First-principles data

adsorbate-free W (110) facet, N atom (in C6H6N; bonded to H and C, and to 2 W of the surface) of the adsorbed product of the step aniline → NHPh* + H* (aniline dissociates at a bond to H), coverage 0.88 × 10¹⁴ cm⁻² | r2SCAN on r2SCAN+rVV10 geometries (remark: the product may have lower forms) | ground-state partial charge on N from Bader analysis: -1.30 e | q_Bader(N) with the core hole (hole charge included): -1.27 e | ΔN_Bader of the adsorbate (core-hole state minus ground state, overestimates charge transfer): 0.70